Calculated properties

Q: What does r²SCAN give for MgTa$_{2}$O$_{6}$ (Cmmm)?
A: The effective mass of electrons is 0.98 mₑ.

Task: estimate the TASK result for CsBiSSe (R3m).
Answer: effective mass of electrons 0.28 mₑ

Task: estimate the GGA-PBEsol result for AgAuZnSiS4 (I-4) (+2% biaxial strain in the (001) plane).
Answer: effective mass of electrons 0.14 mₑ

Q: What does PBEsol+D3(BJ) give for KMgBiCl$_{6}$ (P312) (at 3 GPa) (remark: doubtful)?
A: The effective mass of electrons is 1.05 mₑ.